Computed values

Calculations on La2NbVO8 in I-4m2 with PBEsol yield a mean electronic relative permittivity of 4.141, a mean lattice thermal conductivity at 300 K of 5.220 W/(m K), a lattice thermal conductivity across the c axis at 300 K of 4.714 W/(m K), a lattice thermal conductivity along the c axis at 300 K of 6.232 W/(m K), a mean lattice thermal conductivity at 300 K with a single isotope of each element of 5.221 W/(m K) and a long-wavelength refractive index (mean over directions) of 2.035.
Calculations on Cu₂Si in P6̄2m, #189 with AM05 (remark: without LO-TO splitting) yield a top optical phonon of 362 cm⁻¹.